DFT results

We ran DFT (r2SCAN) on a MoVW(0001) slab in P3m1, #156 and found that its surface energy per unit area is 3.50 J m-2. We ran hybrid DFT (HSE06) on BaCu₂O₄ in Fmmm, #69 (temperature: 300) and found that its largest eigenvalue of the κ_l tensor at 300 K (HSE06 + BTE) is 34.71 W/m·K, its κ_L,avg (300 K, isotopically pure, BTE, HSE06) is 14.53 W/m·K, its τ_4ph⁻¹/τ_tot⁻¹ for heat-carrying phonons at T = 300 K (HSE06, Boltzmann equation) is 11.9 %, its thermal-conductivity-weighted median phonon mean free path at 300 K from HSE06 BTE calculations is 16.1 nm, its lattice thermal conductivity κ_a at 300 K (Boltzmann transport, HSE06 hybrid functional) is 4.64 W/m·K and its lattice thermal conductivity κ_b at 300 K from HSE06 BTE calculations is 34.71 W/m·K. When BeGeSb2 in I-42d is calculated with r²SCAN+rVV10, the κ_L along the highest-κ direction at 300 K (r2SCAN, BTE) is 38.13 W/m·K. When Al₂Nb₃Re₄ in I4/mmm, #139 (spin-orbit: if heavy) is calculated with the Boltzmann equation for a metal (r²SCAN, scaled by Ziman's formula, with PBEsol's spin-orbit correction), the phonon-limited resistivity at 77 K from the Ziman formula (r2SCAN, including any spin-orbit correction) is 4.20 μΩ·cm. When marcasite ferrous disulfide (temperature: 600, doping: 21) is calculated with r²SCAN with spin-orbit coupling, the conductivity mass for n-type doping of 10²¹ cm⁻³ at 600 K is 1.46 m_0, the power factor S²σ at optimal electron doping at 600 K for a relaxation time of 10 fs is 114.6 μW/(cm K²), the best-axis power factor S²σ at optimal electron doping at 600 K for a relaxation time of 10 fs is 139.1 μW/(cm K²), the m*_cond (p = 10²¹ cm⁻³, T = 600 K) is 1.99 m_0, the maximum p-type power factor at 600 K (τ = 10 fs) is 66.0 μW/(cm K²) and the (S²σ)_max for hole doping along the highest-PF axis (CRTA, τ = 10 fs, T = 600 K) is 88.0 μW/(cm K²). When gallium antimonate in I4₁md, #109 (temperature: 300) is calculated with Boltzmann equation in r²SCAN, the κ_l,avg (300 K, phonon BTE, r2SCAN) is 24.79 W/m·K, the minimum principal component of κ_ph(300 K) from the BTE at the r²SCAN level is 23.28 W/m·K, the ratio of largest to smallest principal lattice thermal conductivity at 300 K from the phonon Boltzmann equation at the r²SCAN level is 1.20, the r2SCAN Boltzmann-equation mean phonon linewidth relative to frequency at 300 K is 1.04 % and the wave-like tunneling fraction of the lattice thermal conductivity at 300 K from the Boltzmann transport equation with r2SCAN is 2.16 %. We ran DFT (r2SCAN) on CuP₃Si₂ in Cc, #9 and found that its volume per atom is 17.8 Å3/atom. We ran DFT (r2SCAN) on O₁₂PbSnTi₂W₂ in C2, #5 and found that its magnetic moment per atom is 0.00 Bohr magnetons per atom. We ran DFT (PBEsol) on a Cd₃LaPd₂(213̄1) slab in P6/mmm, #191 and found that its WF is 3.79 eV. We ran Boltzmann equation in PET-MAD, on a structure that the potential relaxed and DFT didn't on AuCu₂Sc₃Se₆ in P31m, #157 (temperature: 300) and found that its mean ratio of phonon linewidth to phonon frequency at 300 K from the Boltzmann equation with MLIP force constants is 13.80 %. We ran Boltzmann equation in PET-MAD, on a structure that the potential relaxed and DFT didn't on K2Sr6Cd7Ge39 in R3 (temperature: 300) and found that its mean ratio of phonon linewidth to phonon frequency at 300 K from the Boltzmann equation with MLIP force constants is 20.10 %. We ran DFT (r2SCAN) on SbSn₄ in R3̄m, #166 and found that its elastic shear modulus is 24 GPa and its Young's modulus is 61 GPa. When Cs₃H₄I₄Rb₅S₄ in R3m, #160 is calculated with r²SCAN+rVV10, the mass density is 3.35 g/cm^3, the energy relative to competing phases is 28 meV/atom and the cohesive energy of the solid is 2.94 eV per atom. We ran DFT (PBEsol) on LaSTe₂ in Cmcm, #63 and found that its minimum plasma frequency over all directions is 0.29 eV, its free-carrier plasma frequency along the direction where it is highest is 7.94 eV, its root-mean-square band velocity at E_F is 16.31 10⁵ m/s, its ρλ is 19.2 10⁻¹⁶ Ω m², its resistivity times electron mean free path along the axis where the product is smallest is 12.7 10⁻¹⁶ Ω m² and its charge-current spin polarization P_j (majority spin positive) is 0.00 %. We ran r²SCAN+D4 on AuLiSe in P4/nmm, #129 and found that its volume per atom is 19.0 Å3/atom. We ran DFT (r2SCAN) on a monoclinic dibarium titanate(103̄) slab and found that its surface energy per unit area is 0.71 J m-2. We ran DFT (r2SCAN) on GeIr₂Pd₄ in P4/mmm, #123 and found that its calculated bandgap energy is 0.00 eV. We ran r²SCAN's bands fitted to HSE06's (with spin-orbit coupling) on AgCuGeHgTe₄ in I4̄, #82 (temperature: 300, bands: hse06, doping: 20) and found that its E_g used (HSE06+SOC, < 0 for band overlap) is 0.06 eV. We ran LDA against the same mixture relaxed again on GeK₇O₈P in P2₁, #4 (compare: mixture) and found that its ΔE_LDA vs. competing-phase mixture is 25 meV/atom. When AsBiTe₃ in R3m, #160 (temperature: 600, bands: hse06, carriers: holes, doping: 19) is calculated with r²SCAN's bands fitted to HSE06's (with spin-orbit coupling), the HSE06 band gap of the underlying bands, including spin–orbit coupling is 0.09 eV. We ran DFT (r2SCAN) on TaWCN in Pmm2 and found that its formation energy per atom is -0.72 eV per atom. We ran AMSET (on r²SCAN's bands) on C₂CdLi₂N₄ in P3̄m1, #164 (wavelength: 248, thickness: 2000, diameter: 50, bias: 3, gap: HSE06, bands: semilocal) and found that its electron drift mobility in the photodiode is 19.8 cm²/(V s) and its photodiode hole mobility μ_h is 6.7 cm²/(V s). When CaMg2P2 in P-3m1 is calculated with r²SCANh, the calculated smallest direct band-gap energy E_g,dir is 3.33 eV, the mass density is 2.32 g/cm^3 and the energy relative to competing phases is -111 meV/atom. When CrMg₇N₁₂Sn₄ in Pmn2₁, #31 is calculated with Meep, on r²SCAN with the gap of HSE06, the 193 nm extinction ratio as a wire-grid polarizer is 39.7 dB and the pass-axis transmittance of the wire grid at 193 nm is 26 %.